formula  space group  system  functional  result
monoclinic Sr3Au4Cu2  C2/m  (110) face, 8.3 Å film  DFT (r2SCAN)  specific surface energy 0.8 J/m²
cubic ordered Hf0.5Zr0.5Al2  F-43m  -  rVV10  electronic density of states near the Fermi level (within about 0.4 eV) 0.384 states/eV per atom
orthorhombic CoPt2Cu4  Immm  -  EAM (force field)  frequency of the lowest Γ-point optical mode (negative values denote imaginary frequencies) 40.68 cm-1
InAsF6  R-3  (11-20) surface, 7.6 Å film  HISS+SOC  calculated energy band gap 5.5 eV